{"formula": "tetragonal (P4mm) BaTiO3(001) sandwiched between short-circuited Ag(001) electrodes", "case": "17 cation planes thick, ending in BaO, fcc Ag strained to fit the film, abrupt single-domain model", "xc": "r2SCAN+rVV10", "remark": "not checked against measurements", "out-of-plane zero-field polarization of the structure in the film's middle [μC/cm²]": 23.2, "out-of-plane strain in the film's middle (relative to the bulk at the same in-plane lattice) [%]": -0.9, "mean out-of-plane polar cation-anion offset in the bulk [Å]": 0.14}
{"formula": "a shorted capacitor of polar (Pca21) Hf0.5Zr0.5O2 (001) between Mo(110) electrodes", "case": "8 cation planes thick, ordered alloy, bcc Mo strained to fit the film, abrupt single-domain model, polarization counted from cubic fluorite, with 1 O removed for each outermost cation at its top interface, polarized away from the top interface", "xc": "r2SCAN+rVV10", "remark": "not checked against measurements", "out-of-plane zero-field polarization of the structure in the film's middle (counted from cubic fluorite) [μC/cm²]": 56.7, "electric displacement field in the film's middle [μC/cm²]": 57.2, "out-of-plane strain in the film's middle (relative to the bulk at the same in-plane lattice) [%]": -0.1, "mean out-of-plane polar cation-anion offset in the bulk [Å]": 0.29}